When InNbS<sub>3</sub> (space group P2<sub>1</sub>/m) (+1% equibiaxial strain in (100)) is calculated with rev-vdW-DF2, the volume is 20.1 Å³/atom.
We ran PBEsol on CdZn<sub>3</sub>Se<sub>2</sub>Te<sub>2</sub> (space group Pmm2) and found that its volume is 26.5 Å³/atom.
We ran r²SCAN on Mn (space group P6<sub>3</sub>/mmc) (at 10 GPa, starting from the P63/mmc structure) and found that its density of states within about 0.2 eV of the Fermi level is 1.168 states/eV per atom.
We ran r²SCAN on Zr<sub>3</sub>In<sub>2</sub>Ga (space group P4/mmm) and found that its lattice constant a is 3.116 Å, its lattice constant c is 12.88 Å, its density is 7.606 g/cm³, its mean distance to the nearest neighbour is 3.022 Å, its shortest distance from Ga to its first shell of neighbours is 2.928 Å and its longest distance from Ga to its first shell of neighbours is 3.116 Å.